First-principles data

- Al2NP (space group R3m): MACE-MPA-0 (machine-learned potential) energy of formation -0.78 eV/atom
- AgNO3 (space group R-3c): LDA shear modulus (Hill average) 11.35 GPa, Young's modulus (Hill average) 32.08 GPa, elastic constant C11 96.69 GPa, elastic constant C12 68.83 GPa, elastic constant C13 54.57 GPa
- trigonal YScAl2O6 (space group P-3m1, trigonal), +0.5% (10-10) biaxial strain: PET-OMat-S (machine-learned potential) volume 11.4 Å³/atom
- cubic Li2PbIn (space group Fm-3m, cubic): GGA-PBEsol density of states within about 0.2 eV of the Fermi level 0.335 states/eV per atom, mean Fermi velocity 11.60 10⁵ m/s, Drude plasma energy (mean over directions) 7.901 eV, resistivity times mean free path, ρλ (mean over directions) 10.12 10⁻¹⁶ Ω m²
- Tl3ClBr2 (space group P-6m2), +1.2% biaxial strain in the (0001) plane: PET-MAD-S 1.6 (machine-learned potential) (remark: without LO-TO splitting) top optical phonon 135 cm-1
- tetragonal Cs2AuInI6 (space group P4/mmm, tetragonal): r²SCAN volume 42.0 Å³/atom
- Ta3SbS10 (space group P4mm): GGA-PBE density of states within about 0.4 eV of the Fermi level 0.291 states/eV per atom
- Ga4TeSe3 (space group P3m1), +0.5% biaxial strain in the (0001) plane: r2SCAN+rVV10 hole mass (harmonic mean over directions) 0.195 m_e
- trigonal SiGe (space group P3m1, trigonal), +1% (10-10) biaxial strain: GFN1-xTB (tight binding) lowest optical phonon at the zone centre (negative if imaginary) 56.30 cm⁻¹
- orthorhombic TiNbRu4IrAl3 (space group Amm2, orthorhombic), -2.25% (100) biaxial strain: GGA-PBEsol calculated band gap 0.00 eV
- FePd3B4 (space group Cm): GGA-PBEsol volume 10.0 Å³/atom
- hexagonal AlBNAs (space group P-6m2, hexagonal), +1% biaxial (0001) strain at constant perpendicular cell length: PBE+D3(BJ) mean electron mass 0.26 m_e
- orthorhombic CoNi2Pd (space group Cmmm, orthorhombic): LDA net moment 0.85 μB/atom
- defect chalcopyrite HgAl2Te4: GGA-PBEsol calculated band gap 1.18 eV
- TlInS3 (space group R3m): LDA volume 21.5 Å³/atom
- orthorhombic MoCo2B4 (space group Immm, orthorhombic): GGA-PBE density of states within about 0.2 eV of the Fermi level 0.264 states/eV per atom
- tetragonal Mg2ZnO3 (space group I4/mmm, tetragonal): optB88-vdW hole mass (harmonic mean over directions) 0.906 m_e
- Sn4S7Te (space group P3m1), +3% biaxial strain in the (0001) plane: r2SCAN+D3(BJ) strain normal to the (0001) plane -2.373 %
- tetragonal Mg4SiGe (space group P4/mmm, tetragonal): SevenNet-l3i5 (machine-learned potential) energy of formation -0.19 eV/atom
- rhombohedral GaAlSb2 (space group R3m, rhombohedral), +2% (0001) biaxial strain: PET-MAD-S 1.6 (machine-learned potential) energy relative to the unstrained cell 7.812 meV/atom, mean in-plane stress, positive in tension 2.074 GPa
- trigonal SnSiC2 (space group P3m1, trigonal), -1.2% (0001) biaxial strain: MACE-MPA-0 (machine-learned potential) volume 13.2 Å³/atom
- ZnSnSeTe (space group P-6m2): r2SCAN+rVV10 density 4.714 g/cm³, mean distance to the nearest neighbour 2.648 Å, lattice constant a 4.196 Å, lattice constant c 18.05 Å, mean distance from the Zn site to its 3 nearest neighbours 2.500 Å
- rhombohedral Al2AsSb (space group R3m, rhombohedral): GGA-PBE (remark: without LO-TO splitting) top optical phonon 347 cm-1
- cubic HfZr3C4 (space group Pm-3m, cubic), -1.2% (110) biaxial strain: GGA-PBEsol density of states within about 0.2 eV of the Fermi level 0.145 states/eV per atom, energy relative to the unstrained cell 6.100 meV/atom, mean in-plane stress, positive in tension -6.597 GPa
- trigonal AlBN2 (space group P3m1, trigonal), +4.5% biaxial (0001) strain at constant perpendicular cell length: GW (G0W0@LDA) calculated smallest direct gap 5.704 eV
- orthorhombic ZrNbN2 (space group Imma, orthorhombic), uniaxial strain ε = +0.5% along [100]: PET-OMat-S (machine-learned potential) energy relative to the unstrained cell 0.192 meV/atom, uniaxial stress, positive in tension 1.076 GPa
- cubic MoRu2Al (space group Fm-3m, cubic): r2SCAN+rVV10 volume 13.9 Å³/atom
- LuCrO3 (space group Pnma): GGA-PBE (remark: not the ground state) largest spin moment on one atom 2.361 μB; vs measured: ordered moment = 2.5 μB (orthorhombic perovskite, for Cr, neutron diffraction)
- monoclinic TaNb2C3 (space group C2/m, monoclinic), C2/m-ordered, unlike-pair fraction 50%: GGA-PBEsol energy of formation -0.55 eV/atom
- CoPtGeSi (space group Pmn21): SevenNet-0 (machine-learned potential) (remark: without LO-TO splitting) top optical phonon 372 cm-1
- trigonal magnesium germanium nitride (MgGeN2) (space group P3m1, trigonal): GGA-PBEsol (remark: doubtful: the gap is so narrow that the bands may be inverted) hole mass (harmonic mean over directions) 0.387 m_e
- cubic Rb2SiF6 (space group Fm-3m): RPBE calculated band gap 6.62 eV